| Formula | Symmetry | experiment | Functional | Remark | Result |
|---|---|---|---|---|---|
| Li6O2ClBr | P4/mmm | - | MACE-MPA-0 (machine-learned potential) | - | shear modulus (Hill average) 39.82 GPa; Young's modulus (Hill average) 96.99 GPa; elastic constant C11 99.30 GPa; elastic constant C12 37.42 GPa; elastic constant C13 36.25 GPa; elastic constant C33 97.62 GPa |
| ZrCr$_{2}$N$_{3}$ | I4/mmm | - | PET-OMat-S (machine-learned potential) | not the ground state | shear modulus (Hill average) 95.34 GPa; Young's modulus (Hill average) 241.3 GPa; elastic constant C11 319.5 GPa; elastic constant C12 102.8 GPa; elastic constant C13 73.58 GPa; elastic constant C33 408.3 GPa |
| Mo$_{4}$Ag | I4/mmm | - | SevenNet-l3i5 (machine-learned potential) | - | shear modulus (Hill average) 37.72 GPa; Young's modulus (Hill average) 104.3 GPa; elastic constant C11 205.6 GPa; elastic constant C12 138.5 GPa; elastic constant C13 119.5 GPa; elastic constant C33 177.0 GPa |
| NaSbP$_{2}$ | Fd$\bar{3}$m | - | SevenNet-l3i5 (machine-learned potential) | - | shear modulus (Hill average) 12.09 GPa; Young's modulus (Hill average) 34.33 GPa; elastic constant C11 84.29 GPa; elastic constant C12 64.54 GPa; elastic constant C44 13.84 GPa |
| Pb2AlNbO6 | P4/mmm | - | MACE-MPA-0 (machine-learned potential) | - | shear modulus (Hill average) 91.25 GPa; Young's modulus (Hill average) 231.4 GPa; elastic constant C11 293.7 GPa; elastic constant C12 104.6 GPa; elastic constant C13 113.7 GPa; elastic constant C33 247.8 GPa |
| GaB$_{3}$N$_{2}$P$_{2}$ | Imm2 | - | PET-OMat-S+D3(BJ) (machine-learned potential) | - | shear modulus (Hill average) 30.26 GPa; Young's modulus (Hill average) 76.97 GPa; Poisson's ratio (Hill average) 0.272 |
| GdYBi2 | R-3m | - | PET-OMat-S (machine-learned potential) | - | shear modulus (Hill average) 25.56 GPa; Young's modulus (Hill average) 65.66 GPa; elastic constant C11 83.55 GPa; elastic constant C12 30.05 GPa; elastic constant C13 39.31 GPa; elastic constant C33 71.93 GPa |
| ZnMnSeTe | Pm | - | MACE-MPA-0 (machine-learned potential) | - | shear modulus (Hill average) 23.34 GPa; Young's modulus (Hill average) 61.71 GPa; highest zone-centre vibration of the computed cell 167.8 cm⁻¹; Poisson's ratio (Hill average) 0.322; longitudinal speed of sound in a polycrystal 3.793 km/s; transverse speed of sound in a polycrystal 1.943 km/s |
| LiMgP | P4/nmm | - | GGA-PBEsol | - | shear modulus (Hill average) 47.64 GPa; Young's modulus (Hill average) 113.1 GPa; elastic constant C11 142.8 GPa; elastic constant C12 14.69 GPa; elastic constant C13 28.29 GPa; elastic constant C33 114.8 GPa |
| InB$_{5}$N$_{3}$As$_{3}$ | Cm | - | PET-OMAD-S (machine-learned potential) | - | shear modulus (Hill average) 82.78 GPa; Young's modulus (Hill average) 206.3 GPa |
| CdHfO3 | R3c | - | GGA-PBEsol | - | shear modulus (Hill average) 74.50 GPa; Young's modulus (Hill average) 196.8 GPa; elastic constant C11 313.4 GPa; elastic constant C12 158.4 GPa; elastic constant C13 130.1 GPa |
| NbVN$_{2}$ | Cm | - | MACE-MPA-0 (machine-learned potential) | - | shear modulus (Hill average) 125.8 GPa; Young's modulus (Hill average) 333.1 GPa; highest zone-centre vibration of the computed cell 584.4 cm⁻¹; energy relative to the Pmm2 order -5.079 meV/atom |
| CuZn$_{5}$O$_{6}$ | P31m | - | MACE-MPA-0 (machine-learned potential) | - | shear modulus (Hill average) 32.33 GPa; Young's modulus (Hill average) 89.35 GPa; elastic constant C11 172.3 GPa; elastic constant C12 112.3 GPa; elastic constant C13 94.74 GPa; elastic constant C33 184.9 GPa |
| WMo3 | P-1 | - | EAM (force field) | - | shear modulus (Hill average) 132.1 GPa; Young's modulus (Hill average) 344.2 GPa; highest zone-centre vibration of the computed cell 283.3 cm⁻¹; energy relative to the P2/m order 0.886 meV/atom |
| Pd$_{2}$NiZn | Pmm2 | - | SevenNet-0 (machine-learned potential) | - | shear modulus (Hill average) 39.38 GPa; Young's modulus (Hill average) 109.4 GPa; Poisson's ratio (Hill average) 0.389; longitudinal speed of sound in a polycrystal 4.665 km/s; transverse speed of sound in a polycrystal 1.986 km/s; elastic Debye temperature 277.2 K |
| face-centered cubic Cu | - | shear modulus = 44 GPa (approximate value), Young's modulus = 130 GPa (fcc), C11 = 168 GPa (fcc, single crystal), C12 = 121 GPa (single crystal, 300 K), C44 = 75.4 GPa (fcc) | EAM (force field) | - | shear modulus (Hill average) 47.97 GPa; Young's modulus (Hill average) 128.9 GPa; elastic constant C11 170.0 GPa; elastic constant C12 121.8 GPa; elastic constant C44 75.81 GPa |